DFT results

Within HSE12s, a (11-20)-oriented surface of trigonal SrMg2P2 [P-3m1] (12.8 Å thick film) is found to have an ionization potential of 4.70 eV.
A (010)-oriented surface of monoclinic Zr8N2O [C2/m] (11.5 Å thick film) was studied in DFT-LDA, where its work function equals 2.69 eV.
Within r2SCAN meta-GGA, a (110) film of Zr5NO2 (about 10 Å thick (on the ordered crystal's own axes), with S for the outermost O) is found to have a density of states within about 0.2 eV of the Fermi level of 0.643 states/eV per atom.
Within r2SCAN meta-GGA, a (001)-oriented surface of γ-MnO2 [C2/m] (15.0 Å thick film) (remark: not the ground state) is found to have an electron affinity of 7.02 eV. In the lab, MnO2 (β, P42/mnm) shows an electron affinity of 5.29 eV (pyrolytic, n-type, high vacuum after heat treatment).
Nitrogen incorporated on the oxygen sublattice (site 1 of 4) in monoclinic MoInO4 [P21/c] (1 out of 32) was studied in r2SCAN meta-GGA, where its net spin moment of the cell equals 7 μB and its largest spin moment on one atom equals 0.637 μB.
Within DFT (PBEsol), Hf substituting for Sc in Sc2Pd4ZnIn [R-3m] (1 in 8) is found to have a substitution energy of 0.43 eV.
monoclinic Sn2PtSe5S [Cm] was studied in rev-vdW-DF2, where its formation energy equals -0.38 eV/atom.
A (110)-oriented surface of monoclinic Mg2Si3O8 [C2/m] (4.7 Å thick film) was studied in r2SCAN meta-GGA, where its ionization potential equals 8.08 eV.
Within r2SCAN meta-GGA, a slab model of the (10-10) surface of LaPtPdIn (about 8 Å thick, with yttrium in place of the outermost lanthanum) is found to have a work function of 3.78 eV.
A (11-20)-oriented surface of rhombohedral Cs3K2AuAs2 [R-3m] (14.9 Å thick film) was studied in HISS, where its calculated smallest direct gap equals 0.830 eV.
Within TM, a neutral B interstitial in Al2B4N5As [R3] (48-atom cell, from the pure elements) (remark: doubtful: it includes the strain energy of another functional's geometry) is found to have a formation energy of 2.33 eV.
monoclinic ordered CuCd1.5Hg0.5GaSe4 [C2] was studied in PET-OMat-S (machine-learned potential), where its volume equals 26.2 Å³/atom.
Neutral interstitial titanium in trigonal Ti9VSi6 [P312] (supercell of 32 atoms) was studied in r2SCAN meta-GGA, where its density of states within about 0.4 eV of the Fermi level equals 0.653 states/eV per atom.
Neutral hydrogen at an interstitial site in monoclinic ordered Mg0.25Cd0.5Hg0.25S [Pm] (32-atom cell, chemical potentials of the pure elements) was studied in MACE-MPA-0 (machine-learned potential), where its formation energy equals 0.54 eV.
Within evGW0@r2SCAN, CuAu-ordered CuInS2 [P-4m2] is found to have a calculated widest gap near the Fermi level of 0.204 eV and a calculated gap between filled and empty levels of 0.204 eV. In the lab, CuInS2 (chalcopyrite, I-42d) shows a band gap of 1.5 eV (298 K).
Within r2SCAN+D3(BJ), a neutral vanadium vacancy in rhombohedral V2CS [R-3m] (28-atom cell, chemical potentials of the pure elements) is found to have a formation energy of 2.38 eV.
Within HSE06 hybrid DFT, a (10-10)-oriented surface of trigonal Ru3CuAl2 [P-3m1] (14.5 Å thick film) is found to have a work function of 4.80 eV.
Within r2SCAN meta-GGA, tetragonal WCr4 [I4/m] is found to have a density of states within about 0.2 eV of the Fermi level of 0.605 states/eV per atom.
Mercury incorporated on the zinc sublattice in tetragonal Sc3Cu2Zn [P4/mmm] (1 out of 4) was studied in r2SCAN meta-GGA, where its lattice constant a equals 3.274 Å, its lattice constant c equals 9.964 Å, its mean distance from the doped site to its 8 nearest neighbours equals 2.948 Å and its change in volume per atom equals 1.415 %.
Within r2SCAN meta-GGA, Bi substituting for Re in Nb2WReSe8 [Pmm2] (1 in 4) is found to have a density of states within about 0.4 eV of the Fermi level of 0.310 states/eV per atom, a spin polarisation near the Fermi level of -31.20 % and a largest spin moment on one atom of 0.512 μB.
A (110)-oriented surface of cubic Fr2PdH6 [Fm-3m] (12.8 Å thick film) was studied in r2SCAN meta-GGA, where its ionization potential equals 5.20 eV.
A (110)-oriented surface of rock-salt SrS [Fm-3m] (4.2 Å thick film) was studied in HISS, where its calculated smallest direct gap equals 3.934 eV. In experiments on bulk SrS (NaCl type, Fm-3m), the smallest direct gap is 4.83 eV (single crystal, 2 K, direct gap at X point).
A (110)-oriented surface of cubic NH4At [P-43m] (6.2 Å thick film) was studied in HISS, where its ionization potential equals 5.81 eV.
A sheet of InGa5Se5S [Cm] (2 layers) was studied in DFT-LDA (remark: doubtful), where its electron affinity equals 4.20 eV.
Within DFT (PBEsol), O substituting for F in rutile NiF2 [P42/mnm] (1 in 16) is found to have a net spin moment of the cell of 1 μB and a largest spin moment on one atom of 1.663 μB.
cubic Mn3Ir [Pm-3m] was studied in PBEsol+SOC, where its density of states within about 0.2 eV of the Fermi level equals 1.417 states/eV per atom, its largest spin moment on one atom equals 0.378 μB and its largest orbital moment on one atom, in size equals 0.011 μB. Measurements on Mn3Ir (L12 (AuCu3 type), Pm-3m) find an ordered moment of 2.6 μB (for Mn).
Within rev-vdW-DF2, neutral tellurium on the germanium site (site 5 of 6) in triclinic Ge6STe5 [P1] (supercell of 24 atoms) is found to have a calculated gap between filled and empty levels of 0.000 eV.
The (100) surface of ZrIrCu [Cmcm] (4.2 Å film) was studied in HSE03, where its calculated band gap equals 0.00 eV.
Within DFT (PBEsol), palladium incorporated on the nickel sublattice in L10 NiPt (1 out of 16) is found to have a density of states within about 0.4 eV of the Fermi level of 1.507 states/eV per atom, a spin polarisation near the Fermi level of -32.57 %, a net spin moment of the cell of 15.32 μB and a largest spin moment on one atom of 0.738 μB.
Cadmium incorporated on the boron sublattice in monoclinic CaB2N4H16 [C2/m] (1 out of 6) was studied in DSH (remark: doubtful), where its calculated widest gap near the Fermi level equals 4.454 eV.
Sulfur incorporated on the selenium sublattice in monoclinic Y4AsP2Se [P2/m] (1 out of 4) was studied in DFT (PBEsol), where its substitution energy equals -0.42 eV.
Potassium incorporated on the strontium sublattice in orthorhombic SrHfO3 [Pnma] (1 out of 8) was studied in r2SCAN+rVV10, where its substitution energy equals 5.00 eV.